When a free-standing (010) film of 3 cation layers cut from monoclinic (P21/c) Hf0.5Zr0.5O2 (Hf and Zr in alternate planes, bare) is calculated with PBEsol on r2SCAN+rVV10 geometries (remark: not checked against measurements; it may have no barrier to the lower form; only metastable), the surface energy (mean of both faces) is 2.03 J/m², the energy relative to the bulk monoclinic (P21/c) phase is 1122.1 meV per cation and the magnitude of the difference between its faces' vacuum levels is 0.38 eV.